hydroxylated α-cristobalite SiO2(101) (single silanols, 4.9 OH/nm²), reaction O-GaMe2* + MeNH2 → O-GaMe(NHMe)* + CH4 (co-reactant's ligand exchange; following O-H* + GaMe3 → O-GaMe2* + CH4; the grafted Ga is bonded to one O and one OH of the surface), A_cell = 1.63 nm² by HSE06-D3(BJ)//r2SCAN+rVV10 with a CCSD(T) cluster correction (remark: not checked against measurements) => E_rxn (non-interacting reactants to non-interacting products) -0.33 eV, reaction energy ΔEr before product desorption, referenced to the separated reactants -0.45 eV, energy cost of releasing the product molecule from the surface into the gas phase 0.12 eV
N(CH3)2 ligand loss from adsorbed Al(N(CH3)2)3, Al(N(CH3)2)3* → Al(N(CH3)2)2* + N(CH3)2*, on the Al-terminated Ni2Al3(10-11) surface by RPBE//rev-vdW-DF2 (remark: this method puts whole depositions too far uphill) => reaction energy E_rxn, non-interacting separate adsorbates -0.21 eV
reaction Si2H6* → SiH3SiH2* + H* on Si-terminated IrSi(011) (axes b < a < c) precovered with 2.5 CH2CHCH2 per nm², slab cell with a surface area of 1.57 nm² by optB88-vdW//rev-vdW-DF2 (remark: not checked against measurements; it may split as it lands) => reaction energy E_rxn, non-interacting separate adsorbates -1.72 eV
nitrogen loss from adsorbed N2O (N2O* → NO* + N*) on the Rh(111) slab carrying 1.9 preadsorbed C5H4Me groups per nm², slab cell with a surface area of 1.57 nm² by r2SCAN+rVV10//rev-vdW-DF2 (remark: not checked against measurements; the slab's lower magnetic state isn't used) => reaction energy E_rxn, non-interacting separate adsorbates -1.87 eV